First-principles data

Compound & Space group & System & Functional & Result \\
\hline
orthorhombic AlScIn2N4 & Cmmm & - & DFT-PBEsol & cell volume per atom 11.2 Å3/atom \\
rhombohedral Ba2LaTaSe6 & R-3 & - & TPSSh & theoretical smallest direct gap 1.372 eV \\
dehydroxylated pyrophyllite (Al2Si4O11) & P-1 & +0.75% uniaxial strain along [010] & r²SCAN+D3(BJ) & wavenumber of the lowest-lying optical phonon at the Brillouin zone centre (negative if imaginary) 88.15 cm-1 \\
cubic Sr3InO & Pm-3m & -1% biaxial strain in the (001) plane & HSE03 & cell volume per atom 28.2 Å3/atom \\